Computed values

crystal & symmetry & system & theory & remark & result \\
\hline
sinoite (N2OSi2) & - & As_Si & DFT-HSE06 & - & nearest-neighbour As–N distance, charge state -4 1.95 Å; As displacement from the ideal lattice site, charge state -4 1.28 Å \\
bare monoclinic ZrO2(-111) & - & ordered monolayer of the thiol C8H18S (R-SH → RS* + H*, R = octyl, H* on a surface anion), 4.51 molecules per nm², 2 per cell & rev-vdW-DF2 & this kind of calculation missed its lab check; protons moved, so the layer isn't quite the equation's product & ML thickness (top atom of uncoated substrate to top atom of film, leaving out H) 9.3 Å \\
a Si dangling bond (backed by three O) near the interface of SiO2 on Si(001) & - & 3.1 Å into the amorphous SiO2 from interface 1, total charge 0, reaction: Si• + H2 → Si-H + H & LC-ωPBE & one path at one site in one model; the same calculation in HSE06 missed its lab check & activation barrier in the forward direction 0.53 eV \\
isolated Ru adatom on Ru(0001) with 0.25 ML of Au substituted into the surface layer & - & - & r2SCAN+rVV10 & the slab's magnetism may be an artefact; the added element's arrangement is assumed & closest Ru separation at the energetically most favourable adsorption site 2.34 Å; adatom height at the lowest-energy site, relative to the outermost atom of the clean surface 1.31 Å; QTAIM (Bader) charge at the minimum-energy site 0.01 e; absolute Hirshfeld spin moment of the adatom at its most stable site 0.00 μ_B \\
scission of HCHO* into HCO* and H* on the (100) face of the δ phase of Ni2Si terminated by Ni (axes b < a < c) & - & - & r2SCAN+rVV10//rev-vdW-DF2 & the same calculation in rev-vdW-DF2 missed its lab check & activation energy from the adsorbed reactant 0.26 eV; ETS relative to the gas-phase reactant -1.04 eV \\
polar orthorhombic (Pca21) Hf0.5Zr0.5O2 with Ni on 6.25% of the cation sites and compensating vacancies on 3.12% of the O sites & - & stress-free, one quasi-random Hf15Zr15Ni2O62 cell, uniform polarization reversal with oxygen crossing the cation planes, through Pbcm & r2SCAN+rVV10 & - & average displacement of the anions with respect to the cations 0.757 Å; effective charge per anion over the polarization reversal path -1.99 e \\
amorphous In-Zn oxide (In:Zn = 1:2) & - & Zn atom (bonded to 5 O; to 4 O without the defect; 3.97 Å from the defect) at interstitial H (charge -1; as a hydroxyl; nearest metals Zn at 2.4 Å, In at 2.4 Å, In at 2.8 Å, Zn at 3.0 Å and In at 3.0 Å) & DFT-r2SCAN & not checked against measurements; a learned potential made the glass; it may ionize in a larger cell; metals trap two of the electrons, and in HSE06 such forms are almost never as stable as charge +1; without the cell's charged background, about 0.2 eV higher per unit of positive charge; with the core hole its sign may differ & Zn 1s binding energy shift without final-state effects, relative to the Zn average in the defect-free film 0.04 eV; initial-state zinc 1s core-electron binding energy minus that of the same atom without the defect -0.01 eV \\
OZn & - & N_i, N↑ − N↓ equivalent to 1 μB at q = +2 and 2 μB at q = +1, higher-lying local minimum at q = +2 & DD-r2SCAN & one charge is never the lowest (negative U); from an extrapolated curve; such values missed their lab check & Franck–Condon relaxation energy in charge state +2 after a vertical transition from charge state +1 1.17 eV; S (q = +2, from the q = +1 geometry) 43 \\
extra Mg atom in amorphous SiOₓ with x = 1.5 & - & q = +1, midgap Fermi level, mean over the most stable site in each supercell & DD-PBE0 on r2SCAN geometries & not checked against measurements; the glass is a bond-switching model; the glass settled further in some cells & solution energy (atomic Mg reference) -0.16 eV \\
H at the coincidence boundary between Rh (111) and hexagonal wurtzite AlN (000-1) terminated by N & - & areal solute density 1/0.75 nm⁻², commensurate 4:3 surface cells, θ = 30°, ε(AlN) = -0.1%, -0.1% & DFT-r2SCAN & this method missed its lab check; an idealized interface, with no sites tried inside the AlN & ΔW_sep per solute atom (Rice-Wang), solute on the Rh fracture surface, negative for embrittlement -0.77 eV; W_sep(segregated) − W_sep(clean), solute on the Rh free surface -0.16 J m⁻² \\
Ni3Si & Pm-3m, No. 221 & slip by 1/6[11-2] on the (111) plane, interlayer distance across the slip plane: 2.00 Å & LDA on r2SCAN geometries & not checked against measurements; the energy rises all the way to the end & unstable stacking fault energy γ_usf with relaxation only normal to the slip plane 727 mJ/m² \\
loss of one H atom from adsorbed CH3NH2 to the N/Ti-terminated TiN(100) surface, leaving CH2NH2* and H* & - & - & RPBE//rev-vdW-DF2 & - & activation energy from the adsorbed reactant 1.76 eV; ETS relative to the gas-phase reactant 1.40 eV \\
α-cristobalite SiO2(101) slab terminated by 2.4 Me3SiO and 2.4 OH groups per nm² of surface & - & C atom (bonded to 3 H and Ga; one of 3 alike) of intact adsorbed GaMe3, coverage = 0.61/nm2 & r2SCAN on r2SCAN+rVV10 geometries & one of several forms of this termination & C Bader charge (ground state) -0.35 e; Bader charge on core-ionised C, counting the hole's positive charge -1.20 e; number of electrons gained by the adsorbate on core-hole formation from Bader analysis, which overestimates the charge transfer 0.10; range of initial-state C 1s core-level shifts among like atoms (max − min) 0.37 eV \\
a-In–Ga–Zn–O with cation ratio In:Ga:Zn = 5:1:6 & - & O atom (bonded to 2 In, 1 Ga and 1 Zn; 3.16 Å from the defect) at an O vacancy holding one H (charge -1; as H on metal; the missing O was bonded to 3 In; nearest metals In at 1.9 Å, In at 2.2 Å, In at 2.4 Å, In at 2.5 Å and Ga at 3.6 Å) & LAK on r2SCAN geometries & such values missed their lab check; a learned potential made the glass; it may ionize in a larger cell; metals trap two of the electrons, and in HSE06 such forms are almost never as stable as charge +1; includes a lasting rearrangement of the glass & ¹⁷O quadrupolar coupling constant C_Q -2.66 MHz \\
adsorbate-free 2×1-reconstructed Si(001) surface in a 4-dimer simulation cell & - & reaction SiH2Cl2(g) → SiH2Cl* + Cl* (dissociative adsorption; the two halves go to facing atoms of two dimer rows) at whichever two nearby dimer atoms give the lowest path (bare Si and bare Si), 1.18 nm² surface cell & r2SCAN+rVV10 & a state with two lone dangling bonds may have a lower, spin-polarized form; its electronic state is in doubt & Si-Si bond length of the newly formed bond in the product 2.35 Å; Cl-Si bond length of the newly formed bond in the product 2.08 Å \\
perovskite CaTiO3 with 6 Hf for Ti in 8 formula units & - & one quasi-random cell, stress-free & DFT-PBEsol & not checked against measurements & excess energy over a mechanical mixture of 0.25 perovskite CaTiO3 and 0.75 perovskite CaHfO3 49.5 meV per formula unit \\
amorphous In-Ga oxide (In:Ga = 1:2) & - & In atom (bonded to 6 O; 3.66 Å from the defect) at an O vacancy holding one H (charge +1; as H on metal; the missing O was bonded to 2 In and 1 Ga; nearest metals Ga at 1.9 Å, In at 2.2 Å, In at 2.4 Å, Ga at 3.0 Å and Ga at 3.4 Å) & DFT-r2SCAN & such values missed their lab check, which had only other elements; a learned potential made the glass; the sign means little, as η is near 1 & C_Q (e²qQ/h) of ¹¹⁵In 134 MHz; electric field gradient asymmetry parameter 0.97 \\
gas-phase dissociative ionization e⁻ + SiEtCl2 → SiEtCl + Cl⁺ + 2 e⁻ & - & - & PBE0-D3(BJ)//ωB97X-D3(BJ) & not checked against measurements & thermodynamic energy threshold E_thr at 0 K 16.53 eV \\
amorphous InGaZnO4 with a surface OH concentration of 6.9 per nm² & - & reaction O-H* + AlMe3 → O-AlMe2* + CH4 (first ligand exchange), 1.16 nm² surface cell & transition-state theory on HSE06-D3(BJ)//r2SCAN+rVV10 & r2SCAN+rVV10 missed its lab check on barriers; one patch of a glass that a learned potential made & log10(k/s⁻¹) from the adsorbed state at 100 °C 6.5; log10(k/s⁻¹) from the adsorbed state at 200 °C 7.8; log10(k/s⁻¹) from the adsorbed state at 300 °C 8.6; log10(k/s⁻¹) from the adsorbed state at 400 °C 9.2 \\
surface reaction AlHF* → AlH* + F* on the Al-terminated γ-TiAl(110) surface & - & - & harmonic transition-state theory on r2SCAN+rVV10//rev-vdW-DF2 & the same calculation in rev-vdW-DF2 missed its lab check on barriers; the slab's lower magnetic state isn't used & log10 of the forward rate constant in s⁻¹ at 200 °C 7.1; log10 of the forward rate constant in s⁻¹ at 300 °C 8.2; log10 of the forward rate constant in s⁻¹ at 400 °C 8.9; log10 of the reverse rate constant in s⁻¹ at 300 °C, per site at unit coverages 10.6 \\
zinc-blende GeSi & - & Cr diffusing interstitially, an ordered alloy, path: the lowest for long-range travel, charge +1 & DFT-r2SCAN & a rival form or path lies close; not checked against measurements & minimum eigenvalue of ΔPij = Pij(saddle) − ⟨Pij(ground state)⟩, averaged over orientations, P being the elastic dipole tensor (positive for expansion) 0.5 eV; intermediate principal component of the activation elastic dipole, saddle point minus orientation-averaged ground state (positive if it expands the crystal) 4.1 eV; maximum eigenvalue of the elastic dipole difference P_saddle − ⟨Pgs⟩, with ⟨ ⟩ the average over orientations (positive = expansive) 4.1 eV \\
TiO2 in the rutile structure with Al on 1 of the Ti sites and F on 1 of the O sites in 8 formula units & - & lowest-energy configuration found, (001) film under 0% biaxial strain, space group Cm, ideal rutile axes with a ≤ b, single domain at 0 K and constant strain & DFT (LDA) & the same calculation in r2SCAN+rVV10 missed its lab check; undoped rutile TiO2 comes out much too soft & smallest principal value of the zero-frequency dielectric tensor 69.2; middle eigenvalue of the static dielectric tensor 93.9; largest eigenvalue of the static dielectric tensor 121 \\
threefold-coordinated Si atom bonded to two O and one Si near the interface of SiO2 on Si0.75Ge0.25(110) strained to the in-plane lattice constant of Si & - & 1.4 Å into the amorphous SiO2 from interface 1, total charge 0, reaction: Si• + HF → Si-F + H & r2SCAN+rVV10 + transition-state theory with a kT/h prefactor & one path at one site in one model; not checked against measurements & log10(kf/s⁻¹) with zero-point energy correction at 125 °C 4.3; log10(kf/s⁻¹) with zero-point energy correction at 400 °C 8.0; base-10 logarithm of the reverse rate constant (s⁻¹) including zero-point energy at 125 °C -10.2; base-10 logarithm of the reverse rate constant (s⁻¹) including zero-point energy at 400 °C -0.5 \\
interstitial Ti in amorphous Ti42C17N41 & - & atom relaxed after insertion at the largest voids, unweighted mean over sites & RPBE on r2SCAN geometries & not checked against measurements; a learned potential made the glass & solution energy with bulk titanium as the reference state -1.69 eV \\
O interstitial near the amorphous HfO2/amorphous InGaZn4O7 interface & - & in amorphous HfO2, 1.9 Å away from interface 1, relaxed coordination 2 × Hf + 1 × O in charge state +2 and 4 × Hf in charge state -2 & DFT-HSE06 & one site in one model; a metastable level; this method missed its lab check & Fermi level above the amorphous InGaZn4O7 VBM at which charge states -1 and -2 have equal formation energy 1.40 eV; E_CBM(a-InGaZn4O7) − ε(-1/-2) 1.07 eV; Fermi level above the amorphous HfO2 VBM at which charge states -1 and -2 have equal formation energy 1.16 eV; E_CBM(a-HfO2) − ε(-1/-2) 4.39 eV \\
HfO2 & Pca21 & vacancy of O next to a vacancy of O, charge -1, spin 1/2, on the O site with 4 Hf at a mean 2.18 Å and the O site with 4 Hf at a mean 2.18 Å, about C1 symmetry, nucleus: Hf with 5 O at 2.10 to 2.23 Å, with the most spin & DFT-HSE06 & hardly checked against measurements for such a metal; this charge is never the stable one; the electron may be partly the host's own; the orbital term is left out, and may be large; the isotropic part lacks core polarization & ¹⁷⁷Hf Fermi contact hyperfine interaction -20.8 MHz; axial hyperfine constant b of hafnium-177 with A∥ = a + 2b -6.32 MHz \\
Hf0.5Zr0.5O2 in space group Pca2₁ (No. 29) & - & Hf16Zr16O64 SQS (one configuration), (001) film strained biaxially by +1%, collective polarization reversal, anions crossing the cation planes, Pbcm-mediated & r2SCAN+rVV10 & - & volume per cation at the transition state 32.92 Å³; computed energy gap (at the transition state) 4.46 eV \\
the gas-phase dissociation InMe(NCO)⁻ → InMe⁻ + NCO & - & - & ωB97M-V//ωB97X-D3(BJ) & not checked against measurements & 0 K dissociation energy 4.71 eV \\
HF-assisted hydrolysis of the Si–O bond in the SiO2 cluster model SiF3-OSi(OH)3 in aqueous solution & - & microsolvated by 3 extra waters, 1 mol/L etchant, associative route & ωB97M-V/SMD//B3LYP-D4 & this method missed its lab check & gas-phase ΔEel part of the activation Gibbs energy at 25 °C 95.7 kJ/mol; continuum solvation correction ΔΔG_solv to the free-energy barrier at 25 °C -44.8 kJ/mol; zero-point component ΔE_ZPE of the Gibbs activation energy at 25 °C -2.2 kJ/mol; thermal enthalpy contribution to the Gibbs free energy of activation at 25 °C -3.2 kJ/mol; activation entropy term −TΔS‡ at 25 °C 8.1 kJ/mol \\
the gas-phase reaction Ni(CO)3(NH3) → Ni(CO)3 + NH3 & - & - & PBE0-D3(BJ) & this method missed its lab check & bond dissociation enthalpy at 298 K 60.2 kJ/mol; ΔS(298 K, 1 bar) for the reaction 137 J/(mol K) \\
sphalerite-type ZnO with Li and In occupying 4.17% and 4.17% of the cation sublattice, respectively & - & fully relaxed Zn44Li2In2O48 supercell, one special quasi-random structure & r2SCAN+rVV10 & - & ECN(O) 4.0; mean bond length at O sites 1.970 Å \\
initially bare Cu(110), after adsorbing 8.4 N per nm² & - & 0.72 nm² cell & r2SCAN+rVV10 & a rebuilt layer, which a real surface needn't reach; this method missed its lab check on level shifts & Φ 5.00 eV; ΔΦ relative to the unmodified surface 0.46 eV \\